First-principles data

| compound | system | theory | remark | result |
|---|---|---|---|---|
| an isolated pair of neutral K and Kr atoms | lowest electronic state found, positive if the Kr end is positive | scalar-relativistic r2SCAN | - | electric dipole moment at an internuclear distance of 0.25 Å 1.00 D; electric dipole moment at an internuclear distance of 0.3 Å 0.88 D; electric dipole moment at an internuclear distance of 0.35 Å 0.58 D; electric dipole moment at an internuclear distance of 0.4 Å 0.97 D; electric dipole moment at an internuclear distance of 0.45 Å -0.54 D; electric dipole moment at an internuclear distance of 0.5 Å -0.63 D |
| gaseous [ZnI2]2 | - | PBE0-D3(BJ) | - | molecular dipole moment 0.02 D; E_HOMO -7.55 eV; calculated HOMO-LUMO energy gap 5.36 eV; ZPE 8.6 kJ mol⁻¹; standard molar entropy at 298 K 480 J/(mol K); harmonic wavenumber of the strongest infrared band 272 1/cm |
| gaseous [PbI2]2 | - | PBE0-D3(BJ) | - | molecular dipole moment 3.52 D; E_HOMO -7.08 eV; calculated HOMO-LUMO energy gap 4.68 eV; ZPE 6.0 kJ mol⁻¹; standard molar entropy at 298 K 514 J/(mol K); harmonic wavenumber of the strongest infrared band 156 1/cm |
| gaseous Zr(C8H9)(C7H7) (C8H9 has SMILES C=CCc1ccc[cH-]1, C7H7 has SMILES C1=CC=C[CH-]C=C1) | from the crystal with space group P21/c, 4 formula units per primitive cell, an ordered model of a disordered crystal | rev-vdW-DF2 | - | electric dipole moment 2.03 D; d_avg(Zr–C) 2.415 angstrom |
| gaseous TaH3Cp2 | - | PBE0-D3(BJ) | - | μ 2.58 D; E_HOMO -6.46 eV; calculated HOMO–LUMO energy gap 6.19 eV; zero-point energy 507.3 kJ mol⁻¹; standard molar entropy at 298 K 399 J/(mol K) |
| gaseous MoO2((CH3)3CNH)Cl | - | ωB97X-D3(BJ) | - | electric dipole moment 4.94 D |
| Cr–Cs pair (neutral atoms, isolated) | lowest state found, positive when the dipole vector (− to +) points toward Cs | scalar-relativistic r2SCAN | - | electric dipole moment at an internuclear distance of 0.7 Å -0.87 D; electric dipole moment at an internuclear distance of 0.8 Å 1.14 D; electric dipole moment at an internuclear distance of 0.9 Å 1.49 D; electric dipole moment at an internuclear distance of 1 Å 1.32 D; electric dipole moment at an internuclear distance of 1.1 Å 1.50 D; electric dipole moment at an internuclear distance of 1.2 Å 0.29 D |
| gaseous In(acac)3 | from the crystal with space group P21/c, 4 formula units per primitive cell, hypothetical packing copied from the Cr analogue | rev-vdW-DF2 | - | electric dipole moment 0.32 D; d_avg(In–O) 2.162 angstrom |
| gaseous SiHCl2Br | name: bromodichlorosilane | ωB97M-V without VV10//ωB97X-D3(BJ) | - | electric dipole moment 0.75 D; orientationally averaged static electronic polarizability 10.9 Å^3 |
| gaseous RuH(OSi(NH2)3)(chd)(CO)2 | chd: 1,3-cyclohexadiene | ωB97X-D3(BJ) | - | electric dipole moment 3.56 D |
| an isolated pair of neutral Mg and Tc atoms | lowest electronic state found, positive if the Tc end is positive | scalar-relativistic r2SCAN | - | electric dipole moment at an internuclear distance of 0.5 Å 3.03 D; electric dipole moment at an internuclear distance of 0.6 Å 3.82 D; electric dipole moment at an internuclear distance of 0.7 Å 2.03 D; electric dipole moment at an internuclear distance of 0.8 Å 1.62 D; electric dipole moment at an internuclear distance of 0.9 Å 0.33 D; electric dipole moment at an internuclear distance of 1 Å -0.22 D |
| an isolated pair of neutral Be and Se atoms | lowest electronic state found, positive if the Se end is positive | scalar-relativistic r2SCAN | - | electric dipole moment at an internuclear distance of 0.35 Å 4.61 D; electric dipole moment at an internuclear distance of 0.4 Å 4.00 D; electric dipole moment at an internuclear distance of 0.45 Å 2.69 D; electric dipole moment at an internuclear distance of 0.5 Å 1.94 D; electric dipole moment at an internuclear distance of 0.6 Å 1.53 D; electric dipole moment at an internuclear distance of 0.7 Å 1.39 D |
| gaseous ReCl3 | name: rhenium trichloride | ωB97M-V without VV10//ωB97X-D3(BJ) | - | electric dipole moment 0.92 D |
| gaseous RuO3(OSi(OSiH3)3)Cl | - | ωB97X-D3(BJ) | a species has a lower, rearranged form | electric dipole moment 2.83 D |
| gaseous Mo(CH3)I3 | - | ωB97X-D3(BJ) | - | electric dipole moment 1.53 D |
| gaseous Ru(cyclo[C(CHCH3)CHCHCHCHCH])(chd) | chd: 1,3-cyclohexadiene | ωB97X-D3(BJ) | - | electric dipole moment 1.77 D |
| gaseous IrCp(NH3) | name: ammine(cyclopentadienyl)iridium | ωB97M-V without VV10//ωB97X-D3(BJ) | - | electric dipole moment 4.53 D |
| N–Mg pair (neutral atoms, isolated) | lowest state found, positive when the dipole vector (− to +) points toward Mg | scalar-relativistic r2SCAN | - | electric dipole moment at an internuclear distance of 1.3 Å 5.43 D; electric dipole moment at an internuclear distance of 1.4 Å 2.76 D; electric dipole moment at an internuclear distance of 1.5 Å 3.22 D; electric dipole moment at an internuclear distance of 1.6 Å 3.59 D; electric dipole moment at an internuclear distance of 1.8 Å 4.11 D; electric dipole moment at an internuclear distance of 2 Å 2.26 D |
| gaseous Hf(C9H27Si4)(NMe2)3 (C9H27Si4 has SMILES C[Si](C)(C)[Si-]([Si](C)(C)C)[Si](C)(C)C) | from the crystal with space group R3c, 2 formula units per primitive cell | rev-vdW-DF2 | - | electric dipole moment 3.39 D; lowest harmonic vibrational wavenumber 22 1/cm; d_avg(Hf–N) 2.017 angstrom; d_avg(Hf–Si) 2.742 angstrom |
| gaseous SnCl4(NMe3) | - | PBE0-D3(BJ) | - | molecular dipole moment 6.89 D; E_HOMO -8.45 eV; calculated HOMO-LUMO energy gap 5.83 eV; ZPE 339.1 kJ mol⁻¹; standard molar entropy at 298 K 479 J/(mol K); harmonic wavenumber of the strongest infrared band 369 1/cm |
| gaseous Cu(C5Me5) | - | PBE0-D3(BJ) | - | molecular dipole moment 1.75 D; E_HOMO -4.95 eV; calculated HOMO-LUMO energy gap 2.93 eV; ZPE 578.9 kJ mol⁻¹; standard molar entropy at 298 K 466 J/(mol K); harmonic wavenumber of the strongest infrared band 3023 1/cm |
| Lu–Pt pair (neutral atoms, isolated) | lowest state found, positive when the dipole vector (− to +) points toward Pt | scalar-relativistic r2SCAN | - | electric dipole moment at an internuclear distance of 1 Å -4.73 D; electric dipole moment at an internuclear distance of 1.1 Å -4.71 D; electric dipole moment at an internuclear distance of 1.2 Å -4.62 D; electric dipole moment at an internuclear distance of 1.3 Å -0.91 D; electric dipole moment at an internuclear distance of 1.4 Å -1.14 D; electric dipole moment at an internuclear distance of 1.5 Å -1.29 D |
| gaseous W(CO)5(SMe2) | - | PBE0-D3(BJ) | - | molecular dipole moment 5.74 D; E_HOMO -6.29 eV; calculated HOMO-LUMO energy gap 4.46 eV; ZPE 314.4 kJ mol⁻¹; standard molar entropy at 298 K 562 J/(mol K); harmonic wavenumber of the strongest infrared band 2049 1/cm |
| gaseous OsH | name: osmium monohydride | ωB97M-V without VV10//ωB97X-D3(BJ) | - | electric dipole moment 1.53 D |
| an isolated pair of neutral F and Hf atoms | lowest electronic state found, positive if the Hf end is positive | scalar-relativistic r2SCAN | - | electric dipole moment at an internuclear distance of 1.1 Å -2.94 D; electric dipole moment at an internuclear distance of 1.2 Å -2.03 D; electric dipole moment at an internuclear distance of 1.3 Å -1.29 D; electric dipole moment at an internuclear distance of 1.4 Å -0.68 D; electric dipole moment at an internuclear distance of 1.5 Å -0.16 D; electric dipole moment at an internuclear distance of 1.6 Å 0.30 D |
| gaseous SeOBr2 | name: dibromooxoselenium | ωB97M-V without VV10//ωB97X-D3(BJ) | - | electric dipole moment 2.27 D |
| gaseous BCl2(OSiMe3) | name: dichloro(trimethylsiloxy)borane | ωB97M-V without VV10//ωB97X-D3(BJ) | - | electric dipole moment 2.82 D |
| gaseous Y(NEtMe)3 | - | PBE0-D3(BJ) | - | molecular dipole moment 3.08 D; E_HOMO -5.25 eV; calculated HOMO-LUMO energy gap 4.15 eV; ZPE 856.8 kJ mol⁻¹; standard molar entropy at 298 K 599 J/(mol K); harmonic wavenumber of the strongest infrared band 2935 1/cm |
| gaseous GeMe(OH)3 | name: trihydroxy(methyl)germane | ωB97M-V without VV10//ωB97X-D3(BJ) | - | electric dipole moment 0.28 D |
| gaseous NiHCl3 | - | ωB97X-D3(BJ) | a species has a lower, rearranged form | electric dipole moment 1.13 D |
| gaseous ScH3 | - | PBE0-D3(BJ) | - | molecular dipole moment 0.04 D; E_HOMO -7.53 eV; calculated HOMO-LUMO energy gap 5.16 eV; ZPE 36.2 kJ mol⁻¹; standard molar entropy at 298 K 229 J/(mol K); harmonic wavenumber of the strongest infrared band 1545 1/cm |
| gaseous Zn2Cl4, the dimer of ZnCl2 | from the crystal with space group I-42d, 2 formula units per primitive cell | rev-vdW-DF2 | - | electric dipole moment 0.00 D; lowest harmonic vibrational wavenumber 25 1/cm |